DFT results

amorphous Zr51Ba28Ti21 oxide
functional: r2SCAN+rVV10
remark: a learned potential made the glass
harmonic lattice specific heat C$_V$ at 500 K: 0.501 kJ/(kg K)
harmonic lattice specific heat C$_V$ at 600 K: 0.516 kJ/(kg K)

glassy Ta$_{0.55}$Hf$_{0.45}$O$_{2.27}$
functional: r2SCAN+rVV10
remark: a learned potential made the glass
harmonic lattice specific heat C$_V$ at 500 K: 0.334 kJ/(kg K)
harmonic lattice specific heat C$_V$ at 600 K: 0.346 kJ/(kg K)

amorphous Hf82Sc13Mg5 oxide
functional: r2SCAN+rVV10
remark: a learned potential made the glass
harmonic lattice specific heat C$_V$ at 100 K: 0.122 kJ/(kg K)
harmonic lattice specific heat C$_V$ at 150 K: 0.184 kJ/(kg K)
harmonic lattice specific heat C$_V$ at 200 K: 0.233 kJ/(kg K)
harmonic lattice specific heat C$_V$ at 250 K: 0.270 kJ/(kg K)
harmonic lattice specific heat C$_V$ at 300 K: 0.297 kJ/(kg K)
harmonic lattice specific heat C$_V$ at 400 K: 0.331 kJ/(kg K)

amorphous Al68P14Si11B7 oxide
functional: r2SCAN+rVV10
remark: a learned potential made the glass
harmonic lattice specific heat C$_V$ at 500 K: 1.01 kJ/(kg K)
harmonic lattice specific heat C$_V$ at 600 K: 1.07 kJ/(kg K)

glassy Si$_{0.35}$Ti$_{0.07}$Te$_{0.58}$O$_x$
functional: r2SCAN+rVV10
remark: a learned potential made the glass
harmonic lattice specific heat C$_V$ at 500 K: 0.539 kJ/(kg K)
harmonic lattice specific heat C$_V$ at 600 K: 0.562 kJ/(kg K)

amorphous Hf70Ta12Zr10La8 oxide
functional: r2SCAN+rVV10
remark: a learned potential made the glass
harmonic lattice specific heat C$_V$ at 100 K: 0.122 kJ/(kg K)
harmonic lattice specific heat C$_V$ at 150 K: 0.181 kJ/(kg K)
harmonic lattice specific heat C$_V$ at 200 K: 0.227 kJ/(kg K)
harmonic lattice specific heat C$_V$ at 250 K: 0.262 kJ/(kg K)
harmonic lattice specific heat C$_V$ at 300 K: 0.287 kJ/(kg K)
harmonic lattice specific heat C$_V$ at 400 K: 0.320 kJ/(kg K)

non-crystalline Co$_{0.69}$Y$_{0.24}$B$_{0.07}$
functional: r²SCAN
remark: a learned potential made the glass
harmonic lattice specific heat C$_V$ at 100 K: 0.237 kJ/(kg K)
harmonic lattice specific heat C$_V$ at 150 K: 0.303 kJ/(kg K)
harmonic lattice specific heat C$_V$ at 200 K: 0.336 kJ/(kg K)
harmonic lattice specific heat C$_V$ at 250 K: 0.355 kJ/(kg K)
harmonic lattice specific heat C$_V$ at 300 K: 0.367 kJ/(kg K)
harmonic lattice specific heat C$_V$ at 400 K: 0.379 kJ/(kg K)

non-crystalline Ni$_{0.73}$Si$_{0.27}$
functional: r²SCAN
remark: a learned potential made the glass; some cells are partly ordered
harmonic lattice specific heat C$_V$ at 500 K: 0.474 kJ/(kg K)
harmonic lattice specific heat C$_V$ at 600 K: 0.480 kJ/(kg K)

glassy Al$_{0.55}$Si$_{0.4}$B$_{0.05}$O$_{1.7}$
functional: r2SCAN+rVV10
remark: a learned potential made the glass
harmonic lattice specific heat C$_V$ at 500 K: 1.00 kJ/(kg K)
harmonic lattice specific heat C$_V$ at 600 K: 1.06 kJ/(kg K)

glassy InZnO$_x$ (In:Zn = 69:31)
functional: r2SCAN+rVV10
remark: a learned potential made the glass
harmonic lattice specific heat C$_V$ at 500 K: 0.443 kJ/(kg K)
harmonic lattice specific heat C$_V$ at 600 K: 0.455 kJ/(kg K)

glassy Si$_{0.64}$N$_{0.21}$H$_{0.08}$O$_{0.07}$ (2.140 g/cm3)
functional: r2SCAN+rVV10
remark: a learned potential made the glass
harmonic lattice specific heat C$_V$ at 500 K: 0.936 kJ/(kg K)
harmonic lattice specific heat C$_V$ at 600 K: 0.981 kJ/(kg K)

non-crystalline Co$_{0.65}$Fe$_{0.22}$Nb$_{0.13}$
functional: r²SCAN
remark: a learned potential made the glass; some cells are partly ordered
harmonic lattice specific heat C$_V$ at 500 K: 0.387 kJ/(kg K)
harmonic lattice specific heat C$_V$ at 600 K: 0.390 kJ/(kg K)

glassy Si$_{0.5}$La$_{0.21}$B$_{0.19}$P$_{0.1}$O$_{1.85}$
functional: r2SCAN+rVV10
remark: a learned potential made the glass
harmonic lattice specific heat C$_V$ at 500 K: 0.725 kJ/(kg K)
harmonic lattice specific heat C$_V$ at 600 K: 0.769 kJ/(kg K)

glassy Sn$_{0.62}$In$_{0.27}$Al$_{0.11}$O$_{1.81}$
functional: r2SCAN+rVV10
remark: a learned potential made the glass
harmonic lattice specific heat C$_V$ at 100 K: 0.160 kJ/(kg K)
harmonic lattice specific heat C$_V$ at 150 K: 0.239 kJ/(kg K)
harmonic lattice specific heat C$_V$ at 200 K: 0.302 kJ/(kg K)
harmonic lattice specific heat C$_V$ at 250 K: 0.350 kJ/(kg K)
harmonic lattice specific heat C$_V$ at 300 K: 0.385 kJ/(kg K)
harmonic lattice specific heat C$_V$ at 400 K: 0.431 kJ/(kg K)

amorphous Si77B23 oxynitride with 50% N
functional: r2SCAN+rVV10
remark: a learned potential made the glass
harmonic lattice specific heat C$_V$ at 100 K: 0.211 kJ/(kg K)
harmonic lattice specific heat C$_V$ at 150 K: 0.366 kJ/(kg K)
harmonic lattice specific heat C$_V$ at 200 K: 0.506 kJ/(kg K)
harmonic lattice specific heat C$_V$ at 250 K: 0.629 kJ/(kg K)
harmonic lattice specific heat C$_V$ at 300 K: 0.735 kJ/(kg K)
harmonic lattice specific heat C$_V$ at 400 K: 0.898 kJ/(kg K)

glassy Si$_{0.6}$La$_{0.4}$O$_{1.8}$
functional: r2SCAN+rVV10
remark: a learned potential made the glass
harmonic lattice specific heat C$_V$ at 500 K: 0.577 kJ/(kg K)
harmonic lattice specific heat C$_V$ at 600 K: 0.605 kJ/(kg K)

non-crystalline Fe$_{0.72}$Si$_{0.14}$P$_{0.07}$Ta$_{0.07}$
functional: r²SCAN
remark: a learned potential made the glass; some cells are partly ordered
harmonic lattice specific heat C$_V$ at 500 K: 0.407 kJ/(kg K)
harmonic lattice specific heat C$_V$ at 600 K: 0.412 kJ/(kg K)

non-crystalline Co$_{0.57}$Ni$_{0.27}$Y$_{0.16}$
functional: r²SCAN
remark: a learned potential made the glass
harmonic lattice specific heat C$_V$ at 500 K: 0.382 kJ/(kg K)
harmonic lattice specific heat C$_V$ at 600 K: 0.385 kJ/(kg K)

amorphous Si61Y39 oxynitride with 57% N
functional: r2SCAN+rVV10
remark: a learned potential made the glass
harmonic lattice specific heat C$_V$ at 500 K: 0.679 kJ/(kg K)
harmonic lattice specific heat C$_V$ at 600 K: 0.716 kJ/(kg K)

glassy O-Zr-Ti (16.7 at.% Zr and 16.7 at.% Ti, balance O)
functional: r2SCAN+rVV10
remark: a learned potential made the glass
harmonic lattice specific heat C$_V$ at 100 K: 0.198 kJ/(kg K)
harmonic lattice specific heat C$_V$ at 150 K: 0.321 kJ/(kg K)
harmonic lattice specific heat C$_V$ at 200 K: 0.419 kJ/(kg K)
harmonic lattice specific heat C$_V$ at 250 K: 0.492 kJ/(kg K)
harmonic lattice specific heat C$_V$ at 300 K: 0.546 kJ/(kg K)
harmonic lattice specific heat C$_V$ at 400 K: 0.614 kJ/(kg K)

glassy CaO-Al$_2$O$_3$-SiO$_2$-MgO (molar ratio 57.5:27.7:7.9:6.9)
functional: r2SCAN+rVV10
remark: a learned potential made the glass
harmonic lattice specific heat C$_V$ at 500 K: 0.924 kJ/(kg K)
harmonic lattice specific heat C$_V$ at 600 K: 0.962 kJ/(kg K)

glassy hafnium lanthanum silicon barium oxynitride (Hf$_{0.58}$La$_{0.28}$Si$_{0.08}$Ba$_{0.06}$O$_{1.447}$N$_{0.236}$)
functional: r2SCAN+rVV10
remark: a learned potential made the glass
harmonic lattice specific heat C$_V$ at 100 K: 0.134 kJ/(kg K)
harmonic lattice specific heat C$_V$ at 150 K: 0.191 kJ/(kg K)
harmonic lattice specific heat C$_V$ at 200 K: 0.234 kJ/(kg K)
harmonic lattice specific heat C$_V$ at 250 K: 0.266 kJ/(kg K)
harmonic lattice specific heat C$_V$ at 300 K: 0.289 kJ/(kg K)
harmonic lattice specific heat C$_V$ at 400 K: 0.318 kJ/(kg K)

glassy Hf$_{0.31}$Nb$_{0.25}$W$_{0.23}$Zr$_{0.21}$O$_{2.35}$
functional: r2SCAN+rVV10
remark: a learned potential made the glass; the cells have voids
harmonic lattice specific heat C$_V$ at 100 K: 0.150 kJ/(kg K)
harmonic lattice specific heat C$_V$ at 150 K: 0.221 kJ/(kg K)
harmonic lattice specific heat C$_V$ at 200 K: 0.276 kJ/(kg K)
harmonic lattice specific heat C$_V$ at 250 K: 0.318 kJ/(kg K)
harmonic lattice specific heat C$_V$ at 300 K: 0.349 kJ/(kg K)
harmonic lattice specific heat C$_V$ at 400 K: 0.391 kJ/(kg K)

glassy Si$_{0.61}$Bi$_{0.39}$O$_{1.8}$
functional: r2SCAN+rVV10
remark: a learned potential made the glass
harmonic lattice specific heat C$_V$ at 100 K: 0.167 kJ/(kg K)
harmonic lattice specific heat C$_V$ at 150 K: 0.235 kJ/(kg K)
harmonic lattice specific heat C$_V$ at 200 K: 0.290 kJ/(kg K)
harmonic lattice specific heat C$_V$ at 250 K: 0.335 kJ/(kg K)
harmonic lattice specific heat C$_V$ at 300 K: 0.371 kJ/(kg K)
harmonic lattice specific heat C$_V$ at 400 K: 0.423 kJ/(kg K)